| Crystal | Space group | Method | Remark | E_f [eV/atom] |
|---|---|---|---|---|
| NbRu2Ag | P4/mmm | PBEsol | - | 0.1 |
| IrCo2AgAl4 intermetallic | No. 5 | MACE-MPA-0 (machine-learned potential) | - | -0.5 |
| calcium silver tin nitride Ca4AgSnN2 | No. 38 | SOGGA | doubtful: it includes the strain energy of another functional's geometry | -0.7 |
| strontium vanadium sulfide SrVS3 | No. 36 | PBEsol | - | -1.4 |
| SrGe2P2 | R-3m | r²SCAN | doubtful: it includes the strain energy of another functional's geometry | -0.4 |
| PtPdNiGa | Pmmm | LDA | - | -0.4 |
| potassium cerium copper sulfide K2CeCu2S4 | No. 12 | PBEsol | - | -1.2 |
| barium strontium thallium telluride BaSrTl4Te4 | No. 10 | MACE-MPA-0 (machine-learned potential) | doubtful: it includes the strain energy of another functional's geometry | -0.9 |
| magnesium mercury zinc sulfide MgHg4Zn2S7 | No. 44 | SG4 | - | -0.5 |
| Sc2TaNbN4O2 | Pm | LAK | doubtful: it includes the strain energy of another functional's geometry | -2.0 |
| RuCu8 intermetallic | No. 139 | r²SCAN | - | 0.1 |
| STeY2 | No. 166 | LDA | - | -1.9 |
| ZrCo3Al2 intermetallic | No. 123 | r²SCAN-L | doubtful: it includes the strain energy of another functional's geometry | -0.4 |
| Br6HPd | No. 12 | HSE06+D3(BJ) | doubtful: it includes the strain energy of another functional's geometry | -0.3 |
| GeLa2Lu2OSi | No. 63 | PBEsol | - | -1.4 |
| KCaBi intermetallic | No. 129 | WC | - | -0.7 |
| magnesium cadmium zinc sulfide Mg2Cd3ZnS6 | No. 10 | r²SCAN+D3(BJ) | doubtful: it includes the strain energy of another functional's geometry | -1.1 |
| NiP2Si | No. 115 | PBEsol | - | -0.3 |
| Mg3Y2Co2 intermetallic | No. 65 | PBEsol | - | -0.1 |
| Zr4CrFe3 intermetallic | No. 123 | PBEsol | - | -0.1 |
| CsHfI3 | P63/mmc | HSE06 | doubtful: it includes the strain energy of another functional's geometry | -1.1 |
| MgS2Se2Zn3 | No. 160 | HSE06 | - | -1.0 |
| Ru3Ag2Co2 intermetallic | No. 12 | N12 | doubtful: it includes the strain energy of another functional's geometry | 0.4 |
| Pt4Cu5Al3 intermetallic | No. 156 | LDA | doubtful: it includes the strain energy of another functional's geometry | -0.5 |
| silver lithium titanium sulfide Ag2Li2TiS4 | No. 39 | MS-B86bl | doubtful: it includes the strain energy of another functional's geometry | -0.9 |
| CaMg3Hf4Co6 intermetallic | No. 6 | r²SCAN | - | 0.1 |
| Pd3Cu2 intermetallic | No. 166 | SevenNet-l3i5 (machine-learned potential) | - | -0.1 |
| IrCo3Ru | R3m | mBEEF | doubtful: it includes the strain energy of another functional's geometry | 0.1 |
| Zr3PtPdNiAl3 | P-62c | r²SCAN | - | -0.9 |
| Hf3GeO8 | Cmmm | HSE06 | doubtful: it includes the strain energy of another functional's geometry | -2.8 |
| Sr3Pd3Ga2Sn intermetallic | No. 46 | PBEsol | - | -0.6 |
| magnesium cadmium zinc sulfide Mg3Cd2ZnS6 | No. 156 | HSE06 | - | -1.2 |